Formula	Space group	Functional	Remark	Alloy formation enthalpy from the P$\bar{6}$2m parent compounds Pt$_{2}$Ge and Pd$_{2}$Ge [meV per atom]
PdPt5Ge3	Amm2	r²SCAN+rVV10	doubtful: it includes the strain energy of another functional's geometry	-21.54